Calculated properties

Within r²SCANh, tetragonal CoCrN2 (space group No. 122) is found to have a ρ of 5.44 g/cm^3.